[r2SCAN+D3(BJ)] Hf2Zr2S5Se3 [P3m1], neutral Li interstitial, 36-atom cell: max. displacement of host atoms = 0.134 Å